DFT results

We ran harmonic transition-state theory on r2SCAN+rVV10//rev-vdW-DF2 on the reaction CH4* → CH3* + H* on Si-terminated C54-TiSi2(111) precovered with 10.3 CH3 per nm² (1.36 nm² cell) (remark: the same calculation in rev-vdW-DF2 missed its lab check on clean surfaces' barriers; the layer has a lower arrangement that the search missed; the barrier may be too high, as the path starts above the reactants' lowest state; the surface itself rearranges; counts from the reactant's rearranged layer; the top may be too high, as its layer is in a higher form than the reactant's; may include a further rebuilding of the surface) and found that its common logarithm of the reaction probability per surface collision from the gas phase at 300 °C, layer blocking not included is -30.5. When the elementary step MoO2Br2* → MoOBr2* + O* on Al-covered Mo(110) with 14.3 preadsorbed Al atoms per nm² (1.12 nm² cell) is calculated with harmonic transition-state theory on optB88-vdW//rev-vdW-DF2 (remark: the same calculation in rev-vdW-DF2 missed its lab check on clean surfaces' barriers; the barrier may be far too high, as the top wasn't joined to the reactant; no saddle, as the path falls straight to the products; may be too fast, as any rise to the separated fragments isn't counted), the log10 of the reactive sticking probability at 300 °C is 0.0. When Ir(CH2CHCH2)(CO)3* dissociation to Ir(CH2CHCH)(CO)3* + H* on NH/Ir(211) with 7.7 NH species/nm² (1.82 nm² cell) is calculated with harmonic transition-state theory on r2SCAN+rVV10//rev-vdW-DF2 (remark: the same calculation in rev-vdW-DF2 missed its lab check on clean surfaces' barriers; the barrier may be far too high, as the path may not begin at the reactant's lowest pose; the barrier may be far too high, as the top wasn't joined to the reactant; no saddle, as the path falls straight to the products; may be too fast, as any rise to the separated fragments isn't counted; further bonds break past the saddle), the common logarithm of the reaction probability per surface collision from the gas phase at 300 °C, layer blocking not included is 0.0. When the dissociation of adsorbed HCOOH into adsorbed CHOH and O on Rh(211) with 1.7 preadsorbed Cp ligands per nm² (1.78 nm² cell) is calculated with harmonic transition-state theory on r2SCAN+rVV10//rev-vdW-DF2 (remark: the same calculation in rev-vdW-DF2 missed its lab check on clean surfaces' barriers; the barrier may be too high, as the path starts above the reactants' lowest state; the search may have missed a lower arrangement of the layer; any barrier to entering the layer is left out; the slab's lower magnetic state isn't used), the common logarithm of the reaction probability per surface collision from the gas phase at 300 °C, layer blocking not included is -3.4. When SiH3Cl* → SiH2Cl* + H* on Cl-precovered, Si-terminated TaSi2(10-12) (9.2 Cl/nm²) (1.53 nm² cell) is calculated with harmonic transition-state theory on RPBE//rev-vdW-DF2 (remark: the layer has a lower arrangement that the search missed; the barrier may be too high, as the path starts above the reactants' lowest state; the surface itself rearranges; counts from the reactant's rearranged layer; the top may be too high, as its layer is in a higher form than the reactant's; may include a further rebuilding of the surface; the layer is metastable), the common logarithm of the reaction probability per surface collision from the gas phase at 300 °C, layer blocking not included is -26.9. We ran harmonic transition-state theory on r2SCAN+rVV10//rev-vdW-DF2 on the surface reaction SiH2I2* → SiH2I* + I* over IrSi(011), Si-terminated, axes b < a < c, with a preadsorbed Cl density of 8.9 per nm² (1.57 nm² cell) (remark: the same calculation in rev-vdW-DF2 missed its lab check on clean surfaces' barriers; any barrier to entering the layer is left out; DFT didn't follow the whole path) and found that its common logarithm of the reaction probability per surface collision from the gas phase at 300 °C, layer blocking not included is -6.5. We ran harmonic transition-state theory on optB88-vdW//rev-vdW-DF2 on the reaction Cu(P(CH3)3)(acac)* → Cu(CH3C(O)CHC(CH2)O)(P(CH3)3)* + H* on Al-terminated θ-CuAl2(001) precovered with 16.4 H per nm² (1.83 nm² cell, acac: acetylacetonate) (remark: the same calculation in rev-vdW-DF2 missed its lab check on clean surfaces' barriers; the surface itself rearranges; the layer rearranges into a higher form than its reference, and a lower one may exist; may include a further rebuilding of the surface; a lower path, on which other bonds change too, may exist; may be too fast, as any rise to the separated fragments isn't counted) and found that its common logarithm of the reaction probability per surface collision from the gas phase at 300 °C, layer blocking not included is -7.6. We ran harmonic transition-state theory on optB88-vdW//rev-vdW-DF2 on the reaction Al(N(CH3)2)2(Cp)* → Al(N(CH3)2)(Cp)* + N(CH3)2* on Al/Ru-terminated RuAl(110) (remark: the same calculation in rev-vdW-DF2 missed its lab check on barriers) and found that its log10 of the reactive sticking probability at 300 °C is 0.0. When NH3* → NH2* + H* on Ru(10-15) at a DMBD precoverage of 1.2 nm⁻² (1.69 nm² cell, dmbd: 2,3-dimethylbutadiene) is calculated with harmonic transition-state theory on optB88-vdW//rev-vdW-DF2 (remark: the same calculation in rev-vdW-DF2 missed its lab check on clean surfaces' barriers; any barrier to entering the layer is left out), the common logarithm of the reaction probability per surface collision from the gas phase at 300 °C, layer blocking not included is 0.0. We ran harmonic transition-state theory on optB88-vdW//rev-vdW-DF2 on the reaction SiH3CH3* → CH3* + SiH3* on Si-terminated PtSi(011) (axes b < a < c) precovered with 17.7 Pt per nm² (1.58 nm² cell) (remark: the same calculation in rev-vdW-DF2 missed its lab check on clean surfaces' barriers; only an estimate, as no saddle converged) and found that its log10 of the reactive sticking probability at 300 °C is -6.3. We ran harmonic transition-state theory on optB88-vdW//rev-vdW-DF2 on the reaction Ni(dmap)2* → Ni(CH3N(CH3)CH2C(CH3)O)(dmap)* + H* on Al/Ni-terminated NiAl(110) precovered with 1.2 dmap per nm² (1.64 nm² cell, dmap: 1-dimethylamino-2-propoxide) (remark: the same calculation in rev-vdW-DF2 missed its lab check on clean surfaces' barriers; the layer has a lower arrangement that the search missed; the search may have missed a lower arrangement of the layer; any barrier to entering the layer is left out; may be too fast, as any rise to the separated fragments isn't counted) and found that its common logarithm of the reaction probability per surface collision from the gas phase at 300 °C, layer blocking not included is 0.0. When the cleavage of adsorbed RuO4 to adsorbed RuO3 plus adsorbed O on Ru/Si-terminated CsCl-type RuSi(110) precovered to 7.2 CH3 per nm² (0.97 nm² cell) is calculated with harmonic transition-state theory on RPBE//rev-vdW-DF2 (remark: the surface itself rearranges; no saddle, and the path may rise further; may be too fast, as any rise to the separated fragments isn't counted), the common logarithm of the reaction probability per surface collision from the gas phase at 300 °C, layer blocking not included is 0.0.